First-principles data

Mn_i in alpha-NbO2 [I4_1/a] was studied in r²SCAN (remark: this charge state isn't settled), where its distance between Mn and its nearest neighbor O in the +7 charge state equals 1.93 Å, its distance between Mn and its nearest neighbor O in the +4 charge state equals 1.95 Å, its distance between Mn and its nearest neighbor O in the +2 charge state equals 1.94 Å and its distance between Mn and its nearest neighbor O in the +1 charge state equals 1.94 Å.

Mn_Ba in rhombohedral BaTiO3 was studied in DD-RSH-CAM (remark: this charge state isn't settled), where its distance between Mn and its nearest neighbor O in the +5 charge state equals 1.72 Å, its magnitude of the Mn displacement from its lattice site for defect charge +5 equals 1.37 Å, its distance between Mn and its nearest neighbor O in the +1 charge state equals 1.89 Å, its magnitude of the Mn displacement from its lattice site for defect charge +1 equals 1.37 Å, its distance between Mn and its nearest neighbor O in the 0 charge state equals 2.14 Å and its magnitude of the Mn displacement from its lattice site for defect charge 0 equals 0.88 Å.